compound, space group, case, theory, remark, result
MgGeO3, P21/m, electrons, HSE06 + SOC, -, thermoelectric power (TEP) at 300 K with doping of 1e+18 per cubic centimetre -373 μV K⁻¹; thermoelectric power (TEP) at 300 K with doping of 1e+19 per cubic centimetre -186 μV K⁻¹; thermoelectric power (TEP) at 300 K with doping of 1e+20 per cubic centimetre -55 μV K⁻¹
K2Na3P3O10, C2/c, -, r²SCAN, -, square root of the per-axis mean-square displacement (MSD) of K at 298 K 0.137 angstrom; square root of the per-axis mean-square displacement (MSD) of Na at 298 K 0.128 angstrom; square root of the per-axis mean-square displacement (MSD) of P at 298 K 0.093 angstrom; square root of the per-axis mean-square displacement (MSD) of O at 298 K 0.120 angstrom
BaMgSi, Pnma, -, HSE06 + SOC, -, ratio of c-axis electrical conductivity to relaxation time at 300 K without doping 0.0028 ×10¹⁸ per Ω m s; ratio of c-axis electrical conductivity to relaxation time at 600 K without doping 0.25 ×10¹⁸ per Ω m s; ratio of c-axis electrical conductivity to relaxation time at 900 K without doping 1.4 ×10¹⁸ per Ω m s
BaPtIrO6, P312, -, r²SCAN and HSE06, signs depend on the cell's orientation, piezoelectric coefficient d14 -5.2 pC/N; piezoelectric coefficient d22 -3.1 pC/N